When B3P4N3Se2 in P3 is calculated with r²SCAN, the crystallographic density D$_{x}$ is 2.06 g/cm3 and the cohesive energy per atom is 4.98 eV/atom.
When NaMgBO3 in C2/m is calculated with r2SCAN+rVV10, the crystallographic density D$_{x}$ is 2.33 g/cm3, the E$_{compound}$ − E$_{competing}$ phases is 121 meV/atom and the cohesive energy per atom is 5.50 eV/atom.
When Rb$_{2}$NbVO$_{6}$ in C2/m is calculated with r²SCAN, the crystallographic density D$_{x}$ is 3.97 g/cm3, the E$_{compound}$ − E$_{competing}$ phases is 26 meV/atom and the cohesive energy per atom is 5.57 eV/atom.
We ran r²SCAN on Cs2Li2HfTe4 in C2/m and found that its crystallographic density D$_{x}$ is 5.31 g/cm3, its E$_{compound}$ − E$_{competing}$ phases is 31 meV/atom and its cohesive energy per atom is 3.43 eV/atom.
We ran r²SCAN on Li$_{2}$ZnGa in F-43m and found that its crystallographic density D$_{x}$ is 4.35 g/cm3, its cohesive energy per atom is 2.20 eV/atom and its density of states at the Fermi level is 0.22 per eV per atom.
We ran r²SCAN on Pd15P2 in R-3 and found that its crystallographic density D$_{x}$ is 10.83 g/cm3, its E$_{compound}$ − E$_{competing}$ phases is 3 meV/atom, its cohesive energy per atom is 4.29 eV/atom and its density of states at the Fermi level is 0.35 per eV per atom.
When Sr$_{2}$BiAlO$_{6}$ in R-3 is calculated with rev-vdW-DF2, the crystallographic density D$_{x}$ is 6.61 g/cm3 and the E$_{compound}$ − E$_{competing}$ phases is 17 meV/atom.
We ran r2SCAN+rVV10 on TlGeSbTe$_{3}$ in P3m1 and found that its crystallographic density D$_{x}$ is 6.98 g/cm3, its E$_{compound}$ − E$_{competing}$ phases is 19 meV/atom and its cohesive energy per atom is 2.95 eV/atom.
When V$_{2}$Ga$_{4}$Ge in P4/mbm is calculated with r2SCAN+rVV10, the crystallographic density D$_{x}$ is 7.06 g/cm3, the E$_{compound}$ − E$_{competing}$ phases is 19 meV/atom, the cohesive energy per atom is 3.97 eV/atom and the density of states at the Fermi level is 0.37 per eV per atom.
We ran r2SCAN+rVV10 on SrMg$_{2}$Sb$_{2}$ in P-3m1 and found that its crystallographic density D$_{x}$ is 4.20 g/cm3, its E$_{compound}$ − E$_{competing}$ phases is -121 meV/atom and its cohesive energy per atom is 3.16 eV/atom. Measurements on it find a density of 4.2 g/cm³ (Al2CaSi2 type, X-ray density).
We ran r2SCAN+rVV10 on YAg in Cmcm and found that its crystallographic density D$_{x}$ is 6.73 g/cm3, its E$_{compound}$ − E$_{competing}$ phases is 29 meV/atom, its cohesive energy per atom is 4.04 eV/atom and its density of states at the Fermi level is 0.87 per eV per atom.
When cubic CsSnI3 in Pm-3m is calculated with optB86b-vdW, the crystallographic density D$_{x}$ is 4.50 g/cm3.
We ran r2SCAN+rVV10 on MgTeCl$_{6}$ in R-3 and found that its crystallographic density D$_{x}$ is 2.86 g/cm3, its E$_{compound}$ − E$_{competing}$ phases is 3 meV/atom and its cohesive energy per atom is 2.86 eV/atom.
When VMoB2 in Amm2 is calculated with r²SCAN, the crystallographic density D$_{x}$ is 7.25 g/cm3, the E$_{compound}$ − E$_{competing}$ phases is -10 meV/atom, the cohesive energy per atom is 6.41 eV/atom and the density of states at the Fermi level is 0.44 per eV per atom.
We ran r²SCAN on NbFeSb in F-43m and found that its crystallographic density D$_{x}$ is 8.64 g/cm3, its E$_{compound}$ − E$_{competing}$ phases is -19 meV/atom and its cohesive energy per atom is 4.80 eV/atom.
When Mg$_{2}$Ti$_{4}$C$_{3}$O$_{3}$ in P-3m1 is calculated with GGA-PBEsol, the crystallographic density D$_{x}$ is 4.60 g/cm3 and the density of states at the Fermi level is 0.17 per eV per atom.
We ran r²SCAN on Mg$_{6}$AuGa$_{2}$ in P-62c and found that its crystallographic density D$_{x}$ is 4.55 g/cm3, its E$_{compound}$ − E$_{competing}$ phases is 0 meV/atom, its cohesive energy per atom is 2.43 eV/atom and its density of states at the Fermi level is 0.33 per eV per atom.
We ran r²SCAN on NaSnP in P6$_{3}$mc and found that its crystallographic density D$_{x}$ is 3.64 g/cm3, its E$_{compound}$ − E$_{competing}$ phases is 33 meV/atom and its cohesive energy per atom is 2.94 eV/atom.
We ran r2SCAN+rVV10 on KCuTe in P6$_{3}$/mmc and found that its crystallographic density D$_{x}$ is 4.56 g/cm3, its E$_{compound}$ − E$_{competing}$ phases is 2 meV/atom and its cohesive energy per atom is 3.21 eV/atom.
When LaYO$_{2}$Te in P4/nmm is calculated with r²SCAN, the crystallographic density D$_{x}$ is 6.18 g/cm3, the E$_{compound}$ − E$_{competing}$ phases is 16 meV/atom and the cohesive energy per atom is 6.46 eV/atom.
When Mg4B6O13 in I-43m is calculated with r²SCAN, the crystallographic density D$_{x}$ is 2.94 g/cm3, the E$_{compound}$ − E$_{competing}$ phases is 19 meV/atom and the cohesive energy per atom is 6.29 eV/atom.
When Ca$_{2}$HfS$_{4}$ in Cmmm is calculated with r2SCAN+rVV10, the crystallographic density D$_{x}$ is 3.75 g/cm3, the E$_{compound}$ − E$_{competing}$ phases is 11 meV/atom and the cohesive energy per atom is 5.53 eV/atom.
When Sc$_{4}$AsS$_{3}$ in I4/mmm is calculated with r²SCAN, the crystallographic density D$_{x}$ is 3.94 g/cm3, the E$_{compound}$ − E$_{competing}$ phases is 8 meV/atom and the density of states at the Fermi level is 0.45 per eV per atom.
We ran GGA-PBE on Mo2H3 in P-3m1 and found that its crystallographic density D$_{x}$ is 8.31 g/cm3, its E$_{compound}$ − E$_{competing}$ phases is -3 meV/atom, its cohesive energy per atom is 3.89 eV/atom and its density of states at the Fermi level is 0.30 per eV per atom.
When SrZn$_{2}$P$_{2}$ in P-3m1 is calculated with r2SCAN+rVV10, the crystallographic density D$_{x}$ is 4.60 g/cm3, the E$_{compound}$ − E$_{competing}$ phases is -99 meV/atom and the cohesive energy per atom is 3.32 eV/atom.
We ran r2SCAN+rVV10 on YNbN2 in P63/mmc and found that its crystallographic density D$_{x}$ is 7.20 g/cm3, its E$_{compound}$ − E$_{competing}$ phases is -8 meV/atom and its cohesive energy per atom is 6.91 eV/atom.
When BeB$_{2}$C$_{2}$ in Pmmn is calculated with r²SCAN, the crystallographic density D$_{x}$ is 2.33 g/cm3 and the cohesive energy per atom is 6.43 eV/atom.
We ran r²SCAN on FrAlSi$_{2}$O$_{6}$ in C222$_{1}$ and found that its crystallographic density D$_{x}$ is 3.95 g/cm3.
When Sr$_{3}$SnS$_{4}$ in Cmc2$_{1}$ is calculated with r²SCAN, the crystallographic density D$_{x}$ is 3.85 g/cm3, the E$_{compound}$ − E$_{competing}$ phases is 4 meV/atom and the cohesive energy per atom is 4.53 eV/atom.
We ran r²SCAN on Y$_{3}$Pd$_{20}$Si$_{6}$ in Fm-3m and found that its crystallographic density D$_{x}$ is 9.33 g/cm3, its E$_{compound}$ − E$_{competing}$ phases is -38 meV/atom, its cohesive energy per atom is 5.05 eV/atom and its density of states at the Fermi level is 0.44 per eV per atom.
We ran GGA-PBEsol on Li2SbTe5 in P4/mmm and found that its crystallographic density D$_{x}$ is 5.82 g/cm3 and its density of states at the Fermi level is 0.33 per eV per atom.
We ran r²SCAN on CaPtSn in Pnma and found that its crystallographic density D$_{x}$ is 8.75 g/cm3, its E$_{compound}$ − E$_{competing}$ phases is -81 meV/atom, its cohesive energy per atom is 4.68 eV/atom and its density of states at the Fermi level is 0.38 per eV per atom.